First-principles data

[r2SCAN+U] Fe5O2F8 (space group P21/c): valence band edge splitting ΔE_v between spin channels = 0.80 eV, fully spin-polarised energy range at the bottom of the conduction band = 1.88 eV
[r2SCAN] Ce₂Ni₃Si₅ (space group Ibam): 5d orbital population per Ce atom (occupied states) = 2.6, Ce 5d-band center vs. E_F (occupied states) = -3.30 eV, 4f orbital population per Ce atom (occupied states) = 1.1, Ce 4f-band center vs. E_F (occupied states) = -0.56 eV, 3d orbital population per Ni atom (occupied states) = 8.9, Ni 3d-band center vs. E_F (occupied states) = -2.63 eV
[r2SCAN] MnRu₄Al₃ (space group Pmmm): free-carrier plasma frequency = 4.76 eV, Fermi-surface rms average of v_F = 3.90 ×10⁵ m/s, ρλ = 10.1 ×10⁻¹⁶ Ω m², minimum plasma frequency = 3.69 eV, max. plasma freq. = 5.86 eV, resistivity–mean free path product along the best axis = 7.13 ×10⁻¹⁶ Ω m²
[r2SCAN+U] CaVO3 (space group C2/c): density ρ = 4.29 g/cm³; vs measured: CaVO3 (perovskite type, Pnma): density = 4.291 g/cm³ (X-ray cell volume)
[r2SCAN] Hf₂Rh₃Al (space group P-3m1): reflectance at 450 nm = 39 %, reflectance at 550 nm = 40 %, reflectance at 633 nm = 45 %, reflectance at 650 nm = 45 %
[r2SCAN+U] CrRuO4 (space group I41md): 11 component of the elastic stiffness tensor in Voigt notation = 465 GPa, 12 component of the elastic stiffness tensor in Voigt notation = 27.6 GPa, 13 component of the elastic stiffness tensor in Voigt notation = 163 GPa, 33 component of the elastic stiffness tensor in Voigt notation = 379 GPa, 44 component of the elastic stiffness tensor in Voigt notation = 118 GPa, 66 component of the elastic stiffness tensor in Voigt notation = 21.7 GPa
[r2SCAN] La2Al3Sn3 (space group Pmmm): mean Bader basin volume V_Bader of La = 22.7 Å^3, mean Bader basin volume V_Bader of Al = 21.9 Å^3, mean Bader basin volume V_Bader of Sn = 29.4 Å^3
[r2SCAN] AgSe3 (space group I4/mmm): mean Bader basin volume V_Bader of Ag = 18.2 Å^3, mean Bader basin volume V_Bader of Se = 22.2 Å^3
[r2SCAN] TaO (space group Pm-3m): O quadrupolar coupling magnitude = 1.23 MHz, highest NQR transition frequency for O = 0.368 MHz
[r2SCAN] Sr₂Ir₄GeAs₃ (space group P-4m2): 4s orbital population per As atom (occupied states) = 1.6, As 4s-band center vs. E_F (occupied states) = -12.31 eV, 4p orbital population per As atom (occupied states) = 3.6, As 4p-band center vs. E_F (occupied states) = -4.82 eV
[r2SCAN] Ag2Sb (space group C2/m): DOS at the Fermi level = 0.33 per eV per atom
[r2SCAN] Ca3LaPt4 (space group P4/mmm): bandwidth of hyperbolic dispersion = 0.00 eV, ⟨ε_2^inter⟩ (800–2500 nm) = 23
[r2SCAN] Ti₄AlCN₂ (space group P6₃/mmc): DOS at the Fermi level = 0.43 per eV per atom
[r2SCAN+rVV10] La₈AsSe₄S₃ (space group R-3m): mean Bader charge on lanthanum atoms = 1.57 e, mean Bader charge on arsenic atoms = -1.84 e, mean Bader charge on selenium atoms = -1.47 e, mean Bader charge on sulfur atoms = -1.61 e
[r2SCAN+U] CsTlPuO₄ (space group Imma): energy above hull (E_hull) = 116 meV atom⁻¹, density ρ = 7.12 g/cm³
[r2SCAN shifted to the HSE06 gap] EuBeH4 (space group Pnma): index of refraction for a-polarized light (589 nm) = 3.31, n (E ∥ b, λ = 589 nm) = 3.15, index of refraction for c-polarized light (589 nm) = 3.09